We ran r2SCAN on Li2NiSi in R-3m, rhombohedral and found that its density ρ is 3.53 g cm⁻³, its cohesive energy is 3.50 eV atom⁻¹ and its DOS at the Fermi level is 0.371 per eV per atom.

When Na2PbCl6 in P312 is calculated with r2SCAN+rVV10, the density ρ is 3.27 g cm⁻³ and the cohesive energy is 2.92 eV atom⁻¹.